{"formula": "NbTiCN", "sg": "P4/mmm", "xc": "PET-MAD-S 1.6 (machine-learned potential)", "remark": "without LO-TO splitting", "highest zone-center phonon [cm-1]": 541}
{"formula": "MoWS3Se", "sg": "P3m1", "case": "(0001)-plane biaxial strain: +2%", "xc": "LDA", "remark": "doubtful", "electron effective mass [m_e]": 0.41}
{"formula": "Ag2Cd", "sg": "Fd-3m", "xc": "revPBE", "theoretical band gap [eV]": 0.00}
{"formula": "Mg5S4Se", "sg": "R3m", "xc": "MACE-MPA-0 (machine-learned potential)", "volume [Å³/atom]": 24.0}
{"formula": "Ge4SSe3", "sg": "Pm", "case": "-0.8% biaxial strain in the (001) plane", "xc": "LDA", "remark": "doubtful", "hole mass (harmonic mean over directions) [m_e]": 0.519}
{"formula": "NiI2", "sg": "C2/m", "xc": "rVV10", "volume [Å³/atom]": 29.6}
{"formula": "GeTiO3", "sg": "P4mm", "xc": "GW (G0W0 from LDA)", "theoretical band gap [eV]": 3.29}
{"formula": "zinc-blende InP", "sg": "F-43m", "case": "+2.4% biaxial strain in the (110) plane", "xc": "GW (G0W0 from PBE)", "theoretical smallest direct gap [eV]": 0.555, "lab value": "unstrained InP (cubic (-43m), F-43m): band gap = 1.35 eV"}
{"formula": "BiNbBaNaO6", "sg": "F-43m", "case": "at 4 GPa", "xc": "PBEsol", "volume [Å³/atom]": 14.2}
{"formula": "Zn2SeTe", "sg": "P3m1", "case": "-1.5% biaxial strain in the (11-20) plane", "xc": "PBEsol", "remark": "without LO-TO splitting", "highest zone-center phonon [cm-1]": 223}
{"formula": "Al3InC3", "sg": "P-6m2", "xc": "PET-MAD-S 1.6 (machine-learned potential)", "remark": "without LO-TO splitting", "highest zone-center phonon [cm-1]": 734}
{"formula": "NaBiO3", "sg": "R3c", "case": "started as R3c", "xc": "PBEsol", "formation energy [eV/atom]": -1.15}